crystal  symmetry  functional  Epl of the lowest plasmon mode (best-conducting or average polarization) [eV]
ZrTlTe3  Pmmn  r2SCAN+rVV10, for the best-conducting or the mean polarisation  15.62